La interstitial in a-Ru70Ta30, relaxed from the largest voids, mean over sites by PBEsol on r2SCAN geometries (remark: the same calculation in r2SCAN missed its lab check; a learned potential made the glass; single hops understate the barrier to diffusion) -> minimum single-hop barrier 2.42 eV
Nb interstitial in a-TaB2, relaxed from the largest voids, mean over sites by PBEsol on r2SCAN geometries (remark: the same calculation in r2SCAN missed its lab check; a learned potential made the glass; other atoms move most in some hops; single hops understate the barrier to diffusion) -> minimum single-hop barrier 3.25 eV, solution energy at the easiest hop's saddle against bulk Nb 2.75 eV
Pd interstitial in a-Ru50Zr50, relaxed from the largest voids, mean over sites by PBEsol on r2SCAN geometries (remark: the same calculation in r2SCAN missed its lab check; a learned potential made the glass; single hops understate the barrier to diffusion) -> minimum single-hop barrier 1.11 eV
Y interstitial in a-W50Si20N30, relaxed from the largest voids, mean over sites by RPBE on r2SCAN geometries (remark: the same calculation in r2SCAN missed its lab check; a learned potential made the glass; other atoms move most in some hops; a lower path may be missing; single hops understate the barrier to diffusion) -> minimum single-hop barrier 2.10 eV
B interstitial in a-Ru50Ti50, relaxed from the largest voids, mean over sites by r²SCAN (remark: this method missed its lab check; a learned potential made the glass; single hops understate the barrier to diffusion) -> minimum single-hop barrier 0.79 eV
an extra Be atom in amorphous Hf41Si11N48, relaxed from the largest voids, mean over sites by r²SCAN (remark: this method missed its lab check; a learned potential made the glass; single hops understate the barrier to diffusion) -> minimum single-hop barrier 0.80 eV, solution energy at the easiest hop's saddle against bulk Be 1.12 eV
Si interstitial in a-Ni60Nb40, relaxed from the largest voids, mean over sites by RPBE on r2SCAN geometries (remark: the same calculation in r2SCAN missed its lab check; a learned potential made the glass; single hops understate the barrier to diffusion) -> minimum single-hop barrier 1.27 eV
an extra Mg atom in amorphous Ni60Nb40, relaxed from the largest voids, mean over sites by PBEsol on r2SCAN geometries (remark: the same calculation in r2SCAN missed its lab check; a learned potential made the glass; other atoms move most in some hops; single hops understate the barrier to diffusion) -> minimum single-hop barrier 1.63 eV
Hf interstitial in a-W64B20N16, relaxed from the largest voids, mean over sites by PBEsol on r2SCAN geometries (remark: the same calculation in r2SCAN missed its lab check; a learned potential made the glass; some hops don't start from their lowest state; single hops understate the barrier to diffusion) -> minimum single-hop barrier 2.95 eV, solution energy at the easiest hop's saddle against bulk Hf 2.32 eV
Zr interstitial in a-W64B20N16, relaxed from the largest voids, mean over sites by r²SCAN (remark: this method missed its lab check; a learned potential made the glass; other atoms move most in some hops; single hops understate the barrier to diffusion) -> minimum single-hop barrier 2.77 eV, solution energy at the easiest hop's saddle against bulk Zr 2.38 eV
La interstitial in a-Ru50Ti50, relaxed from the largest voids, mean over sites by r²SCAN (remark: this method missed its lab check; a learned potential made the glass; single hops understate the barrier to diffusion) -> minimum single-hop barrier 1.22 eV
Zr interstitial in a-Ti42Si8N50, relaxed from the largest voids, mean over sites by r²SCAN (remark: this method missed its lab check; a learned potential made the glass; other atoms move most in some hops; single hops understate the barrier to diffusion) -> minimum single-hop barrier 1.85 eV, solution energy at the easiest hop's saddle against bulk Zr 0.23 eV